Calculated properties

## Mo2C in Pbcn, V migration by the vacancy mechanism, on Mo's site, paired with a vacancy of Mo, axes a < c < b
r²SCAN results
remark: this method missed its lab check; a structure wasn't relaxed in its final electronic state
Q at fixed vacancy concentration: 2.52 eV

## α-cristobalite SiO2(101) with 4.9 single silanols per nm², C atom (in C9H22O4V; bonded to H, O and 2 C; one of 3 alike) of the adsorbed product of the step O-H* + VO(OiPr)3 → O-V(OH)(OiPr)3*, coverage 0.61 per nm²
r2SCAN+rVV10 results
remark: the product may have lower forms
bond length d(C-H): 1.09 angstrom
bond length d(C-O): 1.45 angstrom
carbon–carbon bond length: 1.52 angstrom
perpendicular height above the outermost heavy atom of the adsorbate-free substrate: 2.4 angstrom

## a-InGaZnO4 at a low density of 5.53 g/cm³, O atom (bonded to 2 In and 1 Ga; 2.93 Å from the defect) at an O vacancy with one H 2.7 Å away (charge -1; as H on metal; the missing O was bonded to 2 In and 1 Zn; the metals nearest to the vacant site are Zn at 1.7 Å, In at 1.7 Å, In at 2.3 Å, Zn at 3.2 Å and In at 3.3 Å)
r²SCAN results
remark: such values missed their lab check; a learned potential made the glass; metals trap two of the electrons, and in HSE06 such forms are almost never as stable as charge +1
¹⁷O QCC (C_Q): 4.19 MHz
electric-field-gradient (EFG) asymmetry η: 0.23

## Si-Ge bond breaking by HF(aq) plus H3O⁺(aq) in SiGe modeled as a SiH2(GeH3)-GeH3 cluster, 3 further explicit waters, etchant at 1 mol/L, its parts already together, associative path
r2SCAN-D4/SMD//B3LYP-D4 results
remark: this method missed its lab check; the change with temperature is unreliable; ωB97M-V's barriers for Ge and SiGe are far above those from measured etch rates
log10 of the pseudo-first-order Eyring rate constant per bond in s⁻¹ at 80 °C and 1 mol/L preassociated etchant: -8.4

## clean 2×1 Si(001) with all top-layer sites occupied by arsenic, neutral Bi atom on Si's site, 2.36 nm² cell
r2SCAN+rVV10 results
mean distance from Bi in the second atomic layer to its bonded host neighbours: 2.78 angstrom
average length of the Bi–host bonds in the third atomic layer, in the trough between dimer rows: 2.69 angstrom
average Bi bond length to host neighbours, layer 4 (between dimer rows): 2.69 angstrom
average length of the Bi–host bonds in the fourth atomic layer, directly beneath a dimer row: 2.60 angstrom
d_avg of the Bi–host bonds with Bi in atomic layer 6: 2.64 angstrom
average Bi–host bond length, ninth atomic layer: 2.63 angstrom

## amorphous In-Zn mixed oxide with a molar In-to-Zn ratio of 5:1, O atom (bonded to 2 In and 1 Zn; 3.00 Å from the defect) at interstitial H (charge -1; as H on metal; nearest metals In at 1.8 Å, In at 1.9 Å, Zn at 2.2 Å, Zn at 3.5 Å and In at 3.5 Å)
HSE06 on r2SCAN geometries results
remark: such values missed their lab check; a learned potential made the glass; usually not the lowest form at this charge
¹⁷O QCC (C_Q): 4.15 MHz

## monoclinic zirconium oxide, yttrium-carbon pair (YZr–CO), charge +2, spin 1/2, on the O site with 3 Zr at a mean 2.09 Å, about C1 symmetry, nucleus: Y with 6 O at 2.15 to 2.30 Å and 1 C at 2.67 Å, part of the defect, 2.67 Å from the atom with the most spin
r2SCAN on HSE06 geometries results
remark: the isotropic part lacks core polarization
⁸⁹Y isotropic hyperfine coupling constant: 1.97 MHz
Y-89 axial HFCC b (A∥ = a_iso + 2b): -0.27 MHz

## perovskite BaTiO3 where K substitutes for 2 Ba and Nb substitutes for 2 Ti, per 8 formula units, one quasi-random cell, stress-free, space group Cm
PBEsol results
remark: not checked against measurements
lowest optical phonon frequency at q = 0 (40-atom cell, no non-analytic correction): 93 1/cm
Gamma-point frequency of the top optical branch (40-atom cell, nonanalytic term omitted): 822 1/cm